Computed values

CrZrTe₄ [P2/m] by r2SCAN+rVV10 -> absolute value of the nuclear quadrupole coupling constant of zirconium 15.8 MHz, frequency of the uppermost Zr NQR line 4.62 MHz
CaHfAsP [R3m] by r2SCAN -> absolute value of the nuclear quadrupole coupling constant of hafnium 349 MHz, frequency of the uppermost Hf NQR line 74.9 MHz, Vzz at the As nucleus -1.70 ×10²¹ V/m², electric field gradient asymmetry η at the arsenic nucleus 0.00, absolute value of the nuclear quadrupole coupling constant of arsenic 12.8 MHz, frequency of the uppermost As NQR line 6.38 MHz
SrCu₂In₅ [Immm] by r2SCAN -> absolute value of the nuclear quadrupole coupling constant of copper 5.95 MHz, frequency of the uppermost Cu NQR line 3.00 MHz
Mg₃₀ZnNbO₃₂ [P4/mmm] by r2SCAN -> absolute value of the nuclear quadrupole coupling constant of niobium 4.89 MHz, frequency of the uppermost Nb NQR line 0.814 MHz
SrZn₂MnF₈ [I-4] by r2SCAN+U -> absolute value of the nuclear quadrupole coupling constant of manganese 0.406 MHz, frequency of the uppermost Mn NQR line 0.122 MHz
Ti2NiCu [Pmm2] by r2SCAN -> absolute value of the nuclear quadrupole coupling constant of copper 3.51 MHz, frequency of the uppermost Cu NQR line 1.92 MHz
Mg₂NiI₆ [P-31m] by r2SCAN+U+rVV10 -> absolute value of the nuclear quadrupole coupling constant of nickel 0.486 MHz, frequency of the uppermost Ni NQR line 0.243 MHz, Vzz at the I nucleus 11.8 ×10²¹ V/m², electric field gradient asymmetry η at the iodine nucleus 0.42, absolute value of the nuclear quadrupole coupling constant of iodine 196 MHz, frequency of the uppermost I NQR line 56.9 MHz
K₂EuGeSe₅ [P2₁/c] by r2SCAN+rVV10 -> absolute value of the nuclear quadrupole coupling constant of germanium 14.6 MHz, frequency of the uppermost Ge NQR line 2.32 MHz
Sc₂CuAs [P2₁/m] by r2SCAN -> absolute value of the nuclear quadrupole coupling constant of arsenic 12.4 MHz, frequency of the uppermost As NQR line 6.34 MHz
Ba₂MgAu₃Al₄ [P-4m2] by r2SCAN -> absolute value of the nuclear quadrupole coupling constant of magnesium 3.65 MHz, frequency of the uppermost Mg NQR line 1.10 MHz
Rb4IBr2Cl [Imma] by r2SCAN+rVV10 -> absolute value of the nuclear quadrupole coupling constant of chlorine 1.13 MHz, frequency of the uppermost Cl NQR line 0.570 MHz
Sr₂Pt₆BAs [I4mm] by r2SCAN -> absolute value of the nuclear quadrupole coupling constant of boron 0.826 MHz, frequency of the uppermost B NQR line 0.413 MHz, Vzz at the As nucleus -4.22 ×10²¹ V/m², electric field gradient asymmetry η at the arsenic nucleus 0.00, absolute value of the nuclear quadrupole coupling constant of arsenic 31.7 MHz, frequency of the uppermost As NQR line 15.9 MHz
ZrZnIn [C2/m] by r2SCAN -> absolute value of the nuclear quadrupole coupling constant of zinc 9.76 MHz, frequency of the uppermost Zn NQR line 2.68 MHz, Vzz at the In nucleus 10.7 ×10²¹ V/m², electric field gradient asymmetry η at the indium nucleus 0.64, absolute value of the nuclear quadrupole coupling constant of indium 199 MHz, frequency of the uppermost In NQR line 32.0 MHz
CaAl₂Se₂S₂ [Cccm] by r2SCAN -> absolute value of the nuclear quadrupole coupling constant of aluminum 4.47 MHz, frequency of the uppermost Al NQR line 1.32 MHz, Vzz at the Se nucleus -10.8 ×10²¹ V/m², electric field gradient asymmetry η at the selenium nucleus 0.70, Vzz at the S nucleus -4.31 ×10²¹ V/m², electric field gradient asymmetry η at the sulfur nucleus 0.89
Cs2CrBr2Cl2 [Cmce] by r2SCAN+U+rVV10 -> absolute value of the nuclear quadrupole coupling constant of chromium 15.0 MHz, frequency of the uppermost Cr NQR line 7.50 MHz, Vzz at the Br nucleus 16.4 ×10²¹ V/m², electric field gradient asymmetry η at the bromine nucleus 0.17, absolute value of the nuclear quadrupole coupling constant of bromine 122 MHz, frequency of the uppermost Br NQR line 61.4 MHz
ScVAl [Imma] by r2SCAN -> absolute value of the nuclear quadrupole coupling constant of vanadium 3.06 MHz, frequency of the uppermost V NQR line 0.595 MHz, Vzz at the Al nucleus 2.90 ×10²¹ V/m², electric field gradient asymmetry η at the aluminum nucleus 0.57, absolute value of the nuclear quadrupole coupling constant of aluminum 10.3 MHz, frequency of the uppermost Al NQR line 2.92 MHz
KBiCdCl₆ [P-31c] by r2SCAN+rVV10 -> absolute value of the nuclear quadrupole coupling constant of bismuth 24.7 MHz, frequency of the uppermost Bi NQR line 4.12 MHz, Vzz at the Cd nucleus 0.159 ×10²¹ V/m², electric field gradient asymmetry η at the cadmium nucleus 0.00, Vzz at the Cl nucleus -8.42 ×10²¹ V/m², electric field gradient asymmetry η at the chlorine nucleus 0.67
MgCoAs₂O₇ [P2₁/c] by r2SCAN+U -> absolute value of the nuclear quadrupole coupling constant of cobalt 85.6 MHz, frequency of the uppermost Co NQR line 17.5 MHz
K₂NaOI [P4/mmm] by r2SCAN+rVV10 -> absolute value of the nuclear quadrupole coupling constant of sodium 12.5 MHz, frequency of the uppermost Na NQR line 6.23 MHz, Vzz at the O nucleus 2.86 ×10²¹ V/m², electric field gradient asymmetry η at the oxygen nucleus 0.00, absolute value of the nuclear quadrupole coupling constant of oxygen 1.77 MHz, frequency of the uppermost O NQR line 0.532 MHz
SrGaF6 [R-3m] by r2SCAN -> absolute value of the nuclear quadrupole coupling constant of gallium 7.74 MHz, frequency of the uppermost Ga NQR line 3.87 MHz, Vzz at the F nucleus -6.81 ×10²¹ V/m², electric field gradient asymmetry η at the fluorine nucleus 0.23
Zn₂NF [I-42d] by r2SCAN -> absolute value of the nuclear quadrupole coupling constant of nitrogen 0.195 MHz, frequency of the uppermost N NQR line 0.146 MHz, Vzz at the F nucleus 0.27 ×10²¹ V/m², electric field gradient asymmetry η at the fluorine nucleus 0.00
SrBi₂O₆ [P-31m] by r2SCAN -> absolute value of the nuclear quadrupole coupling constant of bismuth 118 MHz, frequency of the uppermost Bi NQR line 19.6 MHz, Vzz at the O nucleus -10.5 ×10²¹ V/m², electric field gradient asymmetry η at the oxygen nucleus 0.75, absolute value of the nuclear quadrupole coupling constant of oxygen 6.51 MHz, frequency of the uppermost O NQR line 1.80 MHz
RbNpN2 [C2/m] by r2SCAN -> absolute value of the nuclear quadrupole coupling constant of nitrogen 0.365 MHz, frequency of the uppermost N NQR line 0.328 MHz
BaV₂O₆ [C2/m] by r2SCAN -> absolute value of the nuclear quadrupole coupling constant of vanadium 5.85 MHz, frequency of the uppermost V NQR line 1.22 MHz